Compound; Space group; Case; Functional; Result
In2Au4BiSb; Amm2; +1.6% uniaxial strain along [010]; vdW-DF2; density of states within about 0.4 eV of the Fermi energy 0.399 states/eV per atom
NbW3Se7Te; P3m1; +1.5% [1-100] uniaxial strain; r²SCAN; density of states within about 0.4 eV of the Fermi energy 0.247 states/eV per atom
V5Re6Si; Cmmm; constrained to the V5Mn6Si lattice; BEEF-vdW; density of states within about 0.4 eV of the Fermi energy 0.484 states/eV per atom
Cr4AgZnSe8; F-43m; -; PBEsol+SOC; "density of states within about 0.4 eV of the Fermi energy 0.322 states/eV per atom; largest single-site spin moment (m_max) 2.908 μ_B; maximum absolute site-resolved orbital moment m_orb 0.012 μ_B"
TiWS2Se2; P-3m1; +1% biaxial strain in (0001), no Poisson relaxation; OFR2; density of states within about 0.4 eV of the Fermi energy 0.271 states/eV per atom
Hf7SiC2N2; Pmm2; -; GGA-PBEsol; density of states within about 0.4 eV of the Fermi energy 0.484 states/eV per atom
LaAuTiO4; P4/nmm; at p = 9 GPa; AM05; density of states within about 0.4 eV of the Fermi energy 0.108 states/eV per atom
CoAuCuSn3; P-3m1; -; SG4; density of states within about 0.4 eV of the Fermi energy 0.524 states/eV per atom
HfNb2Pd15Si3; Cmmm; -0.8% [010] uniaxial strain; r²SCAN; "density of states within about 0.4 eV of the Fermi energy 0.586 states/eV per atom; energy relative to the unstrained structure 0.632 meV/atom; σ (uniaxial, tension positive) -1.771 GPa"
Ti2FeCo9; P4/mmm; -; GGA-PBEsol; "density of states within about 0.4 eV of the Fermi energy 1.292 states/eV per atom; spin polarization around the Fermi energy -30.69 %; shear modulus (VRH average) 101.2 GPa; Hill-averaged Young's modulus 236.6 GPa; elastic stiffness coefficient c11 201.0 GPa; elastic stiffness coefficient c12 71.15 GPa"
Au2Cu7Sn3; P3m1; -; r²SCAN; density of states within about 0.4 eV of the Fermi energy 0.316 states/eV per atom
La2Cu2S5; P42/m; -; BEEF-vdW; density of states within about 0.4 eV of the Fermi energy 0.347 states/eV per atom
MoGa2; P6_222; -; GGA-PBEsol; density of states within about 0.4 eV of the Fermi energy 0.479 states/eV per atom
ordered WPbS2.5Se1.5; P3m1; at p = 1 GPa; HSE; density of states within about 0.4 eV of the Fermi energy 0.245 states/eV per atom
C18H8N4Te2; C2/m; +2% biaxial strain in the (001) plane; DFT-LDA; density of states within about 0.4 eV of the Fermi energy 0.162 states/eV per atom
Sc4CSeS2; Cmmm; -; r²SCAN; density of states within about 0.4 eV of the Fermi energy 0.318 states/eV per atom